First-principles data

According to r2SCAN, (111) cleavage through a layer of substitutional Ti on Rh sites in cubic Rh (space group Fm-3m) (Ti areal density 4.0 nm⁻², i.e. 1 per 4 in-plane primitive cells, uncharged cell, interlayer spacing 2.19 Å at the cut) (remark: not checked against measurements; r2SCAN probably overstates the clean faces' magnetism) has a change in work of separation per Ti solute atom vs. the undoped crystal, without surface relaxation of 0.43 eV, a peak tensile stress in unrelaxed cleavage of 35.2 GPa and a relative change in cohesive strength (peak traction) vs. the pure crystal of 1.9 %.